DFT results

Q: What does PBEsol give for DyMg2Rh3 [P-3m1]?
A: The E_form is -0.59 eV/atom.

Q: What does r2SCAN+U give for MoO3 [Pna21]?
A: The E_form is -1.89 eV/atom.
In the lab, MoO3 (Pnma) shows a formation enthalpy of -756 kJ/mol, or -1.96 eV/atom (298 K).

Q: What does HSE06 give for MgS2 [Pa-3]?
A: The E_form is -1.05 eV/atom.

Task: estimate the r2SCAN result for Ac2O3 [C2/m].
Answer: E_form -3.59 eV/atom